First-principles data

| Crystal | Space group | Functional | Bulk modulus K [GPa] |
|---|---|---|---|
| NiTi2 | Fd-3m | DFT-r2SCAN | 151 |
| ZnCuZr4 | P4/mmm | DFT-r2SCAN | 109 |